gas-phase dissociative electron attachment e⁻ + Y(NH2)(NEtMe)2 → Y(NEtMe)2⁻ + NH2 by ωB97M-V//ωB97X-D3(BJ) (remark: not checked against measurements) → thermodynamic threshold energy at 0 K 3.52 eV
CH₃OH* → CH₃O* + H* on Rh(211) precovered with 5.6 Cl/nm², periodic surface cell of 1.07 square nanometres by rev-vdW-DF2 → transition-state O–H bond length for the bond being broken 1.59 Å, magnitude of the TS imaginary frequency with the slab atoms held fixed 589 1/cm, Bader charge on the adsorbate in the transition state (net) -0.23 e, ZPE correction to E_a,fwd -0.23 eV
theta-aluminum oxide, Al-vacancy-assisted migration of Al-site Fe, path: the lowest for long-range travel along one line, charge -3 by r2SCAN (remark: a rival form or path lies close; the supercell may bias an open shell's anisotropy; not checked against measurements) → activation energy for migration under hydrostatic strain, volume change -1.5% 2.490 eV, activation energy for migration under hydrostatic strain, volume change +1.5% 2.582 eV, migration barrier E_m (ε_biaxial = -2%, (001) plane) 2.527 eV, migration barrier E_m (ε_biaxial = +2%, (001) plane) 2.522 eV, migration energy at -1% strain under uniaxial stress along [100] 2.543 eV, migration energy at +1% strain under uniaxial stress along [100] 2.540 eV
first intermediate (IM1) in the aqueous reaction of the HF₂⁻ ion with Si(OH)₃-NHSiH₃ (silicon nitride cluster model, Si-N cleavage), no further explicit waters, etchant at 1 mol/L, associative path; at this point: adduct by B3LYP-D4/C-PCM → Si(central)–N(leaving) bond length 1.737 Å, internuclear separation R(Si–F) of the new bond 1.750 Å, angle subtended at the central atom by the added group and the leaving group 91 degrees